Simulation summary

Ag₂BeGeS₄ (I-4) by r²SCAN -> temperature derivative of the energy gap at 300 K -0.45 meV/K, zero-point renormalization of the band gap -142 meV, band gap renormalization at 300 K -212 meV, thermal shift of the energy gap on going from 0 to 300 K -70 meV, isotropic average of the electronic dielectric tensor 6.40